First-principles data

Formula, Case, Functional, Remark, Thermochemical threshold at 0 K [eV]
the gas-phase dissociative electron attachment e⁻ + WCl5(NEt2) → WCl4(NEt2)⁻ + Cl, -, ωB97M-V//ωB97X-D3(BJ), not checked against measurements; far from the other functionals, -1.07
the gas-phase dissociative ionization e⁻ + Cu(MeCp)2 → Cu(MeCp) + MeCp⁺ + 2 e⁻, -, r2SCAN-D4//ωB97X-D3(BJ), not checked against measurements; a ground state's spin is unsure, 10.43
the gas-phase dissociative ionization e⁻ + BCl3(NMe3) → BCl3⁺ + NMe3 + 2 e⁻, -, CCSD(T)//ωB97X-D3(BJ), not checked against measurements, 12.96
WCl₄(SH) + Cl⁻ channel of DEA to gaseous WCl₅(SH), -, CCSD(T)//ωB97X-D3(BJ), not checked against measurements; some of this molecule's thresholds have a large triples correction, -1.72
gas-phase dissociative ionization e⁻ + CoCp(C4H6) → Co(C4H6)⁺ + Cp + 2 e⁻, ligand: butadiene, ωB97M-V//ωB97X-D3(BJ), not checked against measurements, 9.98
the gas-phase dissociative electron attachment e⁻ + Zr(MeCp)(OMe) → Zr(OMe) + MeCp⁻, -, CCSD(T)//ωB97X-D3(BJ), not checked against measurements, 2.76
gas-phase dissociative ionization e⁻ + ScH(OiPr)2 → ScH(OiPr) + OiPr⁺ (rearranged) + 2 e⁻, -, ωB97M-V//ωB97X-D3(BJ), not checked against measurements, 10.65
gas-phase ion-pair formation e⁻ + SnH3(NHtBu) → SnH2(NHtBu)⁺ + H⁻ + e⁻, -, CCSD(T)//ωB97X-D3(BJ), not checked against measurements, 8.87
gas-phase reaction e + FeF₂(CO)₂ → CO⁺ + FeF₂(CO) + 2e, -, CCSD(T)//ωB97X-D3(BJ), not checked against measurements, 14.50
"gas-phase dissociative ionization e⁻ + CoCp(C4H6) → CoCp⁺ + 1,3-C4H6 + 2 e⁻", ligand: butadiene, r2SCAN-D4//ωB97X-D3(BJ), not checked against measurements, 9.87
gas-phase dissociative electron attachment e⁻ + Co(C2Me2)(CO)2(NO) → Co(C2Me2)(CO)2 + NO⁻, C2Me2: 2-butyne, B2GP-PLYP-D3(BJ)//ωB97X-D3(BJ), not checked against measurements; spin-contaminated, 0.51
gas-phase dissociative electron attachment e⁻ + MnCp(C2Me2)(CO) → MnCp(C2Me2)⁻ + CO, C2Me2: 2-butyne, r2SCAN-D4//ωB97X-D3(BJ), not checked against measurements; a ground state's spin is unsure, 0.94
gas-phase ion-pair formation e⁻ + Mg(EtCp)F → MgF⁺ + EtCp⁻ + e⁻, -, CCSD(T)//ωB97X-D3(BJ), not checked against measurements, 9.60
the gas-phase ion-pair formation e⁻ + Co(CO)2(NO)(NMe3) → Co(CO)2(NO)⁻ + NMe3⁺ + e⁻, -, B2GP-PLYP-D3(BJ)//ωB97X-D3(BJ), not checked against measurements, 7.28
the gas-phase dissociative ionization e⁻ + Co(NMe2) → Co + NMe2⁺ (rearranged) + 2 e⁻, -, B2GP-PLYP-D3(BJ)//ωB97X-D3(BJ), not checked against measurements; a ground state's spin is unsure, 7.57
"dissociative electron attachment to Ni(OH)(hexafluoroacetylacetonate) in the gas phase, giving Ni(OH) + the hexafluoroacetylacetonate anion", hfac: hexafluoroacetylacetonato, r2SCAN-D4//ωB97X-D3(BJ), not checked against measurements, 0.59
gas-phase ion-pair formation e⁻ + SiF(OMe)3 → SiF(OMe)2⁺ + OCH3⁻ + e⁻, -, CCSD(T)//ωB97X-D3(BJ), not checked against measurements, 10.73
the gas-phase dissociative ionization e⁻ + Sc(NHMe)3 → Sc(NHMe)2⁺ + NHMe + 2 e⁻, -, CCSD(T)//ωB97X-D3(BJ), not checked against measurements, 9.68
gas-phase dissociative ionization e⁻ + SnCl3(NHMe) → SnCl2(NHMe)⁺ + Cl + 2 e⁻, -, CCSD(T)//ωB97X-D3(BJ), not checked against measurements, 11.40
gas-phase dissociative electron attachment e⁻ + PH2(hmds) → PH(hmds)⁻ + H, hmds: bis(trimethylsilyl)amido, PBE0-D3(BJ)//ωB97X-D3(BJ), not checked against measurements, 2.00
the gas-phase dissociative ionization e⁻ + BH2(NiPr2) → BH(NiPr2)⁺ + H + 2 e⁻, -, CCSD(T)//ωB97X-D3(BJ), not checked against measurements, 10.34
the gas-phase dissociative electron attachment e⁻ + BH(iPr)2 → B(iPr)2⁻ + H, -, PBE0-D3(BJ)//ωB97X-D3(BJ), not checked against measurements, 4.14
the gas-phase dissociative ionization e⁻ + CoCp(CO)(SMe2) → CoCp(CO) + Me2S⁺ + 2 e⁻, -, ωB97M-V//ωB97X-D3(BJ), not checked against measurements; the double hybrid and the other functionals disagree; a ground state's spin is unsure, 9.16
gas-phase dissociative electron attachment e⁻ + Ti(SiH3)(NMe2)3 → Ti(NMe2)3 + SiH3⁻, -, ωB97M-V//ωB97X-D3(BJ), not checked against measurements, 0.95